Computed values

r2SCAN ΔSCF on HSE06 geometries predicts that a Si atom (bonded to 2 O at 1.62 Å and 2 N at 1.74 to 1.77 Å; 2.1 Å into the amorphous SiO2 from the interface) in a stack of nitrided SiO2 layer on (110)-oriented Si (remark: atoms' shifts narrowly missed their lab check; one small model of the interface; the frozen core made Si's shifts 12% too large in test molecules; includes this model's interface dipole) has an EB − ⟨EB⟩ for Si 2p (average taken inside the Si layer) of 3.23 eV.